crystal	space group	functional	result
Cd2BaCl6	P-31m, #162	HSE	calculated band gap Eg 5.35 eV
Na2RbBO3	Pmmn, #59	r²SCAN	mass density 3.32 g/cm^3; energy above the lowest-energy combination of other phases -31 meV/atom; cohesive energy 4.66 eV/atom
TiRhAs	Pnma	r2SCAN+rVV10	E_form -0.99 eV/atom
rhombohedral Fe17Y2	-	r2SCAN+DMFT at 600 K with a fixed double counting	proportion of states on the magnetic ions at the poorer edge of the DMFT band gap, defined as 0 if the gap is absent or set by a broad band 0.00 %; average long-lived magnetic moment of the Fe atoms from DMFT 1.29 μ_B